DFT results

LAK on r2SCAN geometries run on amorphous In-Ga-Zn oxide (In:Ga:Zn = 3:2:1), In atom (with a share of the trapped electrons; neighbours O at 2.13, 2.23, 2.26 and 2.34 Å; nearest metal In at 2.85 Å; 2.78 Å from the defect) at interstitial H (charge -1; as a hydroxyl; nearest metals Zn at 2.6 Å, Ga at 2.6 Å, In at 2.8 Å, Ga at 2.9 Å and Zn at 3.3 Å) (remark: such values missed their lab check, which had only other elements; a learned potential made the glass; metals trap two of the electrons, and in HSE06 such forms are almost never as stable as charge +1; includes a lasting rearrangement of the glass) finished: quadrupole coupling constant C_Q of ¹¹⁵In = -281 MHz, EFG asymmetry parameter η = 0.09
PBEsol ΔSCF on r2SCAN+rVV10 geometries run on a-HfO2 (6.7 OH/nm²), surface O atom (bonded to 2 H and Hf; donating an H bond to Cl, donating an H bond to O; 1.2 Å below the adsorbate-free surface's top heavy atom) beside intact adsorbed BCl3, coverage 0.84 per nm² (remark: its lab check passed, but had no case like this; one small patch, and a learned potential made the glass; a bond of the surface opens) finished: binding energy Eb of the oxygen 1s level with respect to the vacuum level of the surface without adsorbates (calibrated to one measured line) = 537.49 eV, EB(O 1s) − EB(substrate O 1s) = 2.97 eV
ωB97X-D3(BJ) run on gaseous W(OSi(NH2)3)F5 finished: dipole moment = 5.51 D
DD-PBE0 on HSE06 geometries run on 4H-SiC, V_Si-P_Si complex, 4H polytype, charge 0, spin 3/2, on the hexagonal site of Si and the quasi-cubic site of Si, about Cs symmetry, nucleus: Si with 4 C at 1.83 to 1.92 Å, 4.92 Å from the atom with the most spin, mean of 2 alike (remark: the isotropic part lacks core polarization) finished: Si-29 contact hyperfine constant = 8.47 MHz, A_dip(²⁹Si) (A∥ = A_iso + 2A_dip) = 0.14 MHz
PBEsol on rescaled r2SCAN geometries run on one oxygen atom introduced into the amorphous Ir45Ta55 structure, in one cell, at the highest saddle of the easiest endless path, with nearby atoms Ta 2.01, Ta 2.04, Ta 2.12, Ir 2.21 Å away, without zero-point energy (remark: not checked against measurements; a site's energy may be too low, if the glass itself settled; for H in metallic glasses such barriers are mostly above the measured ones; a learned potential made the glass) finished: diffusion activation energy ED = 2.00 eV
a collision-limit estimate on ωB97M-V//PBE0-D3(BJ) run on the gas-phase reaction InBr3(C2H4) → InBr3 + C2H4 (remark: not checked against measurements) finished: upper-bound log10 k(p→∞) at 200 °C, with k in s⁻¹ = 11.4, upper-bound log10 k(p→∞) at 300 °C, with k in s⁻¹ = 12.3, upper-bound log10 k(p→∞) at 400 °C, with k in s⁻¹ = 13.0
rev-vdW-DF2//r2SCAN+rVV10 run on fluorinated anatase TiO2(101) at 10.3 F/nm², reaction Ti* + 4 F* + 3 Sn(acac)2(g) → Ti vacancy + TiF(acac)3(g) + 3 SnF(acac)(g) at a top Ti atom (originally bonded to 4 O and 2 F), 1.16 nm² cell (remark: r2SCAN+rVV10 missed its lab check on which materials etch) finished: overall reaction energy per atom removed = 3.06 eV
HSE06 on r2SCAN geometries (VASP) run on Ge in Fd-3m, In on Ge's site at the extrinsic stacking fault on (111), charge 0, with its carrier, as in a heavily doped crystal (remark: not checked against measurements; the cell has little or no gap) finished: segregation energy at the site closest to the fault plane (negative = bound) = -0.035 eV, segregation energy at the lowest-energy site near the fault (negative = bound) = -0.058 eV